First-principles data

PBEsol gives YTaN2 [Pnma] a bulk modulus of 239 GPa. r²SCAN+rVV10 predicts that inverse perovskite Sc3InN has a bulk modulus of 116 GPa.